DFT results

ordered GeZr0.5Ti0.5O4 [Imm2, no. 44] / DFT-HSE06 / volumetric mass density 5.474 g/cm³ / mean nearest-neighbour distance 1.899 angstrom / a-axis length 6.381 angstrom / cell length b 6.506 angstrom / lattice constant c 6.026 angstrom / average distance from the Ge site to its 6 nearest neighbors 1.915 angstrom
In4NP2As [R3m], at 8 GPa / DFT-PBEsol / density of states within about 0.2 eV of the Fermi energy 0.083 states/eV per atom
PtAgNaF6 [P312, no. 149] / r2SCAN+D3(BJ)-ATM (remark: doubtful) / m_e* 3.71 mₑ
Hf3BN2 [Immm], -2.25% biaxial strain in the (001) plane, other dimensions held / DFT-r2SCAN (remark: without LO-TO splitting) / ω_max(Γ) 707 cm⁻¹